With r²SCAN, we obtain for Y₂ZnO₃S [#186] a volume of 16 Å³/atom. With VASP (PBEsol with hybrid band edges), we obtain for CuI, doped with 10^15 cm⁻³ Zn, grown at 250 °C with anion share 1 a log10 of the holes per cm³ of 19.19 and a log10 of the compensating charge per cm³ of 16.81. Calculations on ThPt₆B₂ [#12] with r²SCAN yield a density of 16.66 g/cm³, an energy above competing phases of 49 meV/atom, a cohesive energy of 6.53 eV/atom and a states at Fermi level of 0.31 per eV per atom. With r²SCAN, we obtain for Rh₄Ir₂P [#123] an energy of formation of -0.2 eV/atom. With PBEsol, we obtain for In displaced from its lattice site in AlAs an energy of the Frenkel pair of 5.17 eV and a pair's relaxation volume of -4.82 Å³. With RPBE, we obtain for a (111) slab of LuRu₂ [#227] an adsorption energy of whole N2 in RPBE of -0.97 eV. With r²SCAN, we obtain for D022-TiGa₃ a net moment of 0.0 μB/atom. With r²SCAN, we obtain for Ni₃Cu₂Be₄Zn₂ [#139] (without spin polarization) an energy of formation of -0.3 eV/atom.